First-principles data

At the DFT (PBEsol) level, Y2ScAg3 (P4/mmm, tetragonal) shows a second-order elastic constant C33 of 111.4 GPa, a second-order elastic constant C44 of 39.78 GPa, a Drude plasma energy ħω_p averaged over directions of 4.616 eV, an intraband plasma energy for polarisation parallel to the basal plane of 4.787 eV, a ħω_p,c of 4.254 eV and a direction-averaged ρλ of 12.47 10⁻¹⁶ Ω m². At the DFT (PBEsol) level, TiCuAl (P4/nmm, tetragonal) shows a second-order elastic constant C33 of 174.5 GPa, a second-order elastic constant C44 of 87.83 GPa, a Drude plasma energy ħω_p averaged over directions of 3.975 eV, an intraband plasma energy for polarisation parallel to the basal plane of 4.152 eV, a direction-averaged ρλ of 13.51 10⁻¹⁶ Ω m² and a bulk resistivity × MFP, basal plane of 11.73 10⁻¹⁶ Ω m². At the DFT (PBEsol) level, glaserite-type Cs3NaMo2O8 shows a second-order elastic constant C33 of 68.83 GPa, a second-order elastic constant C44 of 8.62 GPa, a Hill-averaged Poisson ratio of 0.298, a polycrystalline longitudinal elastic wave velocity vl of 3.091 km/s, an aggregate shear-wave velocity VS of 1.659 km/s and an elastic-constant Debye temperature TD of 203.1 K. According to AM05, LaCu2Ga3 (P6/mmm, hexagonal) has a second-order elastic constant C33 of 199.9 GPa, a second-order elastic constant C44 of 75.37 GPa, a Hill-averaged Poisson ratio of 0.274, a polycrystalline longitudinal elastic wave velocity vl of 4.790 km/s, an aggregate shear-wave velocity VS of 2.673 km/s and an elastic-constant Debye temperature TD of 345.7 K. At the DFT (PBEsol) level, YSc3C2Te2 (P3m1, trigonal) shows a second-order elastic constant C33 of 185.6 GPa, a second-order elastic constant C44 of 75.16 GPa, a Hill-averaged Poisson ratio of 0.254, a polycrystalline longitudinal elastic wave velocity vl of 5.746 km/s, an aggregate shear-wave velocity VS of 3.300 km/s and an elastic-constant Debye temperature TD of 411.9 K. At the DFT (PBEsol) level, LiMg3Ge8 (R-3m, rhombohedral) shows a second-order elastic constant C33 of 78.51 GPa, a second-order elastic constant C44 of 23.47 GPa, a Hill-averaged Poisson ratio of 0.268, a polycrystalline longitudinal elastic wave velocity vl of 4.547 km/s, an aggregate shear-wave velocity VS of 2.560 km/s and an elastic-constant Debye temperature TD of 310.9 K. At the DFT (PBEsol) level, hexagonal RhB shows a second-order elastic constant C33 of 331.1 GPa, a second-order elastic constant C44 of 169.5 GPa, a Hill-averaged Poisson ratio of 0.329, a polycrystalline longitudinal elastic wave velocity vl of 6.957 km/s, an aggregate shear-wave velocity VS of 3.510 km/s and an elastic-constant Debye temperature TD of 544.5 K. According to DFT (PBEsol), Ta6CN2 (P312, trigonal) has a second-order elastic constant C33 of 520.1 GPa, a second-order elastic constant C44 of 174.9 GPa, a Hill-averaged Poisson ratio of 0.269, a polycrystalline longitudinal elastic wave velocity vl of 5.736 km/s, an aggregate shear-wave velocity VS of 3.224 km/s and an elastic-constant Debye temperature TD of 451.6 K. At the rVV10 level, PtSn2S5Se (P3m1) shows a second-order elastic constant C33 of 32.25 GPa, a second-order elastic constant C44 of 12.11 GPa and a Hill-averaged Poisson ratio of 0.269. According to DFT (PBEsol), BaFeRhP2 (I-4m2, tetragonal) has a second-order elastic constant C33 of 126.7 GPa, a second-order elastic constant C44 of 46.31 GPa, a Hill-averaged Poisson ratio of 0.251, a polycrystalline longitudinal elastic wave velocity vl of 5.240 km/s, an aggregate shear-wave velocity VS of 3.021 km/s and an elastic-constant Debye temperature TD of 379.0 K. At the HSE06 hybrid DFT level, Ca2Au2AsBi (P3m1, trigonal) shows a second-order elastic constant C33 of 36.09 GPa, a second-order elastic constant C44 of 26.72 GPa, a Hill-averaged Poisson ratio of 0.279, a polycrystalline longitudinal elastic wave velocity vl of 3.039 km/s, an aggregate shear-wave velocity VS of 1.682 km/s and an elastic-constant Debye temperature TD of 192.3 K. According to DFT (PBEsol), In3PSb2 (P3m1) has a second-order elastic constant C33 of 90.80 GPa, a second-order elastic constant C44 of 20.01 GPa, a Hill-averaged Poisson ratio of 0.301, an estimated Vickers hardness (empirical correlation) of 3.342 GPa, a polycrystalline longitudinal elastic wave velocity vl of 3.773 km/s and an aggregate shear-wave velocity VS of 2.015 km/s. At the DFT-LDA level, AgCuSn (I4/mmm, tetragonal) shows a second-order elastic constant C33 of 184.5 GPa, a second-order elastic constant C44 of 12.50 GPa, a Hill-averaged Poisson ratio of 0.397, a polycrystalline longitudinal elastic wave velocity vl of 3.746 km/s, an aggregate shear-wave velocity VS of 1.550 km/s and an elastic-constant Debye temperature TD of 202.3 K. According to DFT (PBEsol), MgBi2O6 (P-31m, trigonal) has a second-order elastic constant C33 of 110.8 GPa, a second-order elastic constant C44 of 46.96 GPa, a Hill-averaged Poisson ratio of 0.303, a polycrystalline longitudinal elastic wave velocity vl of 4.657 km/s, an aggregate shear-wave velocity VS of 2.475 km/s and an elastic-constant Debye temperature TD of 351.0 K. According to DFT (PBEsol), YCuNiGe2 (I-4m2, tetragonal) has a second-order elastic constant C33 of 194.6 GPa, a second-order elastic constant C44 of 62.42 GPa, a Drude plasma energy ħω_p averaged over directions of 5.379 eV, an intraband plasma energy for polarisation parallel to the basal plane of 4.716 eV, a ħω_p,c of 6.505 eV and a direction-averaged ρλ of 12.03 10⁻¹⁶ Ω m². At the DFT (PBEsol) level, Y3AgAl5 (P-62m, hexagonal) shows a second-order elastic constant C33 of 138.7 GPa, a second-order elastic constant C44 of 80.54 GPa, a Hill-averaged Poisson ratio of 0.220, a polycrystalline longitudinal elastic wave velocity vl of 5.920 km/s, an aggregate shear-wave velocity VS of 3.546 km/s and an elastic-constant Debye temperature TD of 426.6 K.